DFT-PBEsol run on antipolar orthorhombic (Pbca) HfO2 with Al on 18.8% of the cation sites and compensating vacancies on 4.69% of the O sites, stress-free, one quasi-random Hf26Al6O61 cell (remark: not checked against measurements; the polar phase is strongly distorted) finished: energy referenced to the polar Pca21 structure = -8.7 meV per formula unit
PBE0-D3(BJ)//ωB97X-D3(BJ) run on the gas-phase dissociative ionization e⁻ + MnO(OH) → MnO + OH⁺ + 2 e⁻ (remark: not checked against measurements) finished: thermochemical onset at 0 K = 16.51 eV
r2SCAN+rVV10 on rescaled rev-vdW-DF2 geometries run on one magnesium atom incorporated on the silicon sublattice of NiSi at 4.9 Å below the Ni/Si-terminated (111) face, axes b < a < c (remark: the same calculation in rev-vdW-DF2 missed its lab check on pure metals) finished: substitution energy E_sub (Mg on the Si site, elemental solid reference states) = 0.70 eV
r2SCAN-D4//ωB97X-D3(BJ) run on gas-phase addition pathway from OsO4 + NH3 to OsO2(NH2O)(OH) (remark: not checked against measurements) finished: H(products) − H(reactants) at 298 K = 141.2 kJ mol⁻¹
ωB97M-V//ωB97X-D3(BJ) run on gas-phase reaction Ru(chd)(CO)2 + Si(OOH)(OSiH3)3 → RuH(OOSi(OSiH3)3)(chd)(CO)2, second reactant: a molecular model of a hydroperoxide; surface modeled: silica; chd: 1,3-cyclohexadiene finished: Eckart κ(T) for the highest transition state at T = 100 °C = 2.7, Eckart κ(T) for the highest transition state at T = 200 °C = 1.8, Eckart κ(T) for the highest transition state at T = 300 °C = 1.5, Eckart κ(T) for the highest transition state at T = 400 °C = 1.3
scalar-relativistic CCSD(T) run on pair of neutral Ru and Xe atoms in vacuum, lowest electronic state found, head-on collision, by centre-of-mass energy (remark: not checked against measurements) finished: distance of closest approach at 1 eV = 2.353 angstrom, distance of closest approach at 3 eV = 2.061 angstrom, distance of closest approach at 10 eV = 1.792 angstrom, distance of closest approach at 30 eV = 1.530 angstrom, distance of closest approach at 100 eV = 1.241 angstrom, distance of closest approach at 300 eV = 0.981 angstrom
rev-vdW-DF2 run on the reaction Ru(Me-amd)2(CO)2* + O* → Ru(Me-amd)2(CO)* + CO2* on Ru(0001), Me-amd: N,N'-dimethylacetamidinate (remark: this method missed its lab check; only an estimate, as no saddle converged) finished: activation barrier from reactants adsorbed at infinite separation = 1.18 eV
r2SCAN + defect scattering theory run on TiSi2 (titanium silicide) (Cmcm), substitutional B impurity at the Si site (B_Si), the 4c Si site whose nearest neighbor is Si at 2.51 Å (remark: not checked against measurements; may not be converged with the cell's size) finished: Tr(Δρ0)/(3c) (c → 0) = 2.82 μΩ cm per at.%, dilute-limit defect resistivity per at.% for current along a = 1.49 μΩ cm per at.%, dilute-limit defect resistivity per at.% for current along b = 5.46 μΩ cm per at.%, out-of-plane (c-axis) residual resistivity per at.%, dilute limit = 1.52 μΩ cm per at.%
r2SCAN+rVV10 run on freestanding (100)-oriented monoclinic HfO2 (P21/c) thin film with a thickness of 6 cation layers, with 2 H2O taken up on each face per 27 Å² cell (remark: not checked against measurements; sensitive to the arrangement of H; the k-mesh can miss a band edge) finished: electron affinity E_vac − EC (bulk EC, avg. of both faces) = 2.61 eV
ωB97X-D3(BJ) run on gas-phase addition pathway from MoOF4 + SiH2Cl2 to Mo(SiH2ClO)ClF4 finished: Hirshfeld partial charge on the Mo atom of the first reactant = 1.13 e, r(Si-Cl) for the reacting bond of reactant 2 = 2.04 angstrom, Mayer bond order of the reacting Si-Cl bond in the second reactant = 1.18, Hirshfeld charge on Si in the second reactant = 0.35 e
DFT-PBEsol run on CuAu-I ordered In0.5Ga0.5As, Ag_i migration, an ordered alloy, path: the lowest for long-range travel, charge +1 (remark: not checked against measurements) finished: migration barrier Em = 0.34 eV
ωB97M-V//ωB97X-D3(BJ) run on gas-phase dissociative ionization e⁻ + SnCl3(SMe) → SnCl2(SMe) + Cl⁺ + 2 e⁻ (remark: not checked against measurements) finished: thermochemical onset at 0 K = 16.58 eV
HSE06 at r2SCAN's lattice run on InP (indium phosphide), defect pair of interstitial H and a substitutional C impurity at the P site (H_i–C_P), charge 0, C3v symmetry, local vibrational mode: the highest of 4, mainly a stretch of C-H finished: harmonic wavenumber for a supercell of 64 lattice sites with single-k-point sampling = 2922 cm-1
DFT-r2SCAN run on Cu (Fm-3m), under a constant hydrostatic tension of 2 GPa, in tension along [111], other stresses relaxed, stress and strain counted from the hydrostatic state (remark: past the first instability in r2SCAN) finished: [1-10] lateral strain at a longitudinal tensile strain of 22.5% = -2.9 %, [1-10] lateral strain at a longitudinal tensile strain of 25% = -3.1 %, [1-10] lateral strain at a longitudinal tensile strain of 27.5% = -3.3 %
DFT-HSE06 run on H interstitial near the amorphous HfO2/amorphous InGaZnO4 interface, 1.0 Å into the amorphous InGaZnO4 from interface 2, bonded to 1 O at charge +1, bonded to 1 Hf + 2 Zn at charge -1, Fermi level at the VBM of amorphous InGaZnO4, against H2 molecules (remark: one site in one model; not checked against measurements) finished: defect formation energy in charge state +1 = -3.69 eV, defect formation energy in charge state -1 = 4.47 eV
transition-state theory with Eckart tunneling on PW6B95-D3(BJ)//ωB97X-D3(BJ) run on gas-phase ligand exchange between TiBr4 and Si2H6 to form TiHBr3 and SiH3SiH2Br (remark: not checked against measurements) finished: base-10 logarithm of the limiting high-pressure rate constant k∞ in cm³ molecule⁻¹ s⁻¹ at 100 °C = -28.7, base-10 logarithm of the limiting high-pressure rate constant k∞ in cm³ molecule⁻¹ s⁻¹ at 200 °C = -25.5, base-10 logarithm of the limiting high-pressure rate constant k∞ in cm³ molecule⁻¹ s⁻¹ at 300 °C = -23.4, base-10 logarithm of the limiting high-pressure rate constant k∞ in cm³ molecule⁻¹ s⁻¹ at 400 °C = -21.9